First-principles data

- HfZrCoP (P21/m): PBE DOS near E_F (about ±0.2 eV) 0.788 states/eV per atom
- tetragonal EuPd2Ge2 (P4/nmm): PBE lattice parameter a 4.364 Å, unit-cell parameter c 10.28 Å, volumetric mass density 8.650 g/cm^3, mean nearest-neighbor separation 2.683 Å, shortest Eu–X distance (X in the first shell) 3.313 Å, maximum distance from Eu to its first-shell neighbors 3.398 Å
- monoclinic MnFePt2Ni4 (C2/m), uniaxial [001] strain of +0.75%: RPBE total magnetic moment per atom 1.2 μB/atom
- AgHgI2, sheet: PBE work function 5.0 eV